Simulation summary

Within r2SCAN, an O atom (bonded to 1 In, 1 Ga and 1 Zn; 3.89 Å from the defect) at interstitial H (charge -1; as H on metal; nearest metals Zn at 1.6 Å, Zn at 1.8 Å, In at 2.7 Å, In at 2.7 Å and Zn at 3.2 Å) in amorphous InGaZnO4 (remark: such values missed their lab check; a learned potential made the glass; usually not the lowest form at this charge; includes a lasting rearrangement of the glass) is found to have a ¹⁷O quadrupole coupling constant (C_Q) of 3.48 MHz and an EFG asymmetry parameter η of 0.65.